| Crystal | System | Method | Remark | Result |
|---|---|---|---|---|
| monoclinic (P21/c) ZrO2 with Ge on 6.25% of the cation sites | clamped to the polar phase's (001) plane at +2% biaxial strain, in its own lowest orientation, one quasi-random Zr30Ge2O64 cell | r²SCAN+rVV10 | not checked against measurements | calculated band gap (counting any defect levels) 4.1 eV |
| HfO2 + 3.12 at.% Ca (cation basis), orthorhombic Pbca, antipolar, with 1.56% of O sites empty to balance the dopant charge | polar-phase (001) in-plane lattice, ε_∥ = -2%, this phase in its lowest-energy epitaxial orientation, single quasirandom Hf31CaO63 supercell | HSE06 on r²SCAN+rVV10 geometries | not checked against measurements | calculated band gap (counting any defect levels) 5.5 eV |
| wurtzite Al0.67Sc0.33N alloyed with La at 8.33% of the cation sites | (0001) epitaxial film, biaxial strain of -3%, alloy modelled by one Al28Sc16La4N48 SQS, spatially uniform P reversal passing through hexagonal BN-like layers | HSE06 on r²SCAN+rVV10 geometries | - | calculated band gap (at the transition state) 2.7 eV |
| antipolar orthorhombic (Pbca) Hf0.5Zr0.5O2 with Y on 6.25% of the cation sites, Ge on 3.12% of the cation sites and compensating vacancies on 1.56% of the O sites | stress-free, one quasi-random Zr15Hf14Y2GeO63 cell | HSE06 on r²SCAN+rVV10 geometries | not checked against measurements | calculated band gap (counting any defect levels) 5.4 eV |
| Be-doped, O-deficient tetragonal ZrO2 (P42/nmc) with Be on 3.12% of cation sites and compensating vacancies on 1.56% of O sites | polar-phase (111) in-plane lattice, ε_∥ = 0%, this phase in its lowest-energy epitaxial orientation, single quasirandom Zr31BeO63 supercell | DFT (LDA) | not checked against measurements | calculated band gap (counting any defect levels) 3.9 eV |
| zinc blende Ga0.75Sc0.25N with Al on 33.3% of the cation sites | stress-free, one quasi-random Ga20Al16Sc12N48 cell | DFT-PBEsol | the same calculation in HSE06 missed its lab check | calculated band gap (counting any defect levels) 2.9 eV |
| layer-ordered wurtzite GaN with Sc on 25% of cation sites, all in every second (0001) cation layer | unstrained Ga36Sc12N48 supercell | DFT-HSE06 | this method missed its lab check | calculated band gap (counting any defect levels) 3.5 eV |
| double-layer α-In2Se3 with an AbBcA lower layer (4-fold side down) and a BaCcB upper layer (4-fold side up) | biaxial strain ε = -4%, site order: bottom to top, uppercase = anion | r²SCAN+rVV10 | not checked against measurements; a layer's own planes slip at some shifts, so it may keep its form only by symmetry | calculated band gap 1.0 eV |
| Mg-doped, O-deficient tetragonal ZrO2 (P42/nmc) with Mg on 6.25% of cation sites and compensating vacancies on 3.12% of O sites | polar-phase (111) in-plane lattice, ε_∥ = +2%, this phase in its lowest-energy epitaxial orientation, single quasirandom Zr30Mg2O62 supercell | HSE06 on r²SCAN+rVV10 geometries | not checked against measurements; the tetragonal cell is distorted, and is tetragonal only on average | calculated band gap (counting any defect levels) 5.5 eV |
| polar orthorhombic (Pca21) Hf0.5Zr0.5O2 with Al on 3.12% of the cation sites, Y on 3.12% of the cation sites and compensating vacancies on 1.56% of the O sites | stress-free, one quasi-random Hf15Zr15AlYO63 cell, lowest unconstrained path found for polarization reversal in 32 formula units | HSE06 on r²SCAN+rVV10 geometries | - | calculated band gap (at the transition state) 5.8 eV |
| wurtzite Al0.67Sc0.33N with Be on 2.08% of the cation sites and O on 2.08% of the anion sites | stress-free, one quasi-random Al31Sc16BeN47O cell, uniform polarization reversal through the layered hexagonal structure | HSE06 on r²SCAN+rVV10 geometries | - | calculated band gap (at the transition state) 2.9 eV |
| wurtzite Al0.67Sc0.33N alloyed with Y at 16.7% of the cation sites | film orientation (0001), +1% biaxial strain, Al24Sc16Y8N48 simulation cell, one quasi-random structure | DFT (LDA) | the same calculation in HSE06 missed its lab check | calculated band gap (counting any defect levels) 2.2 eV |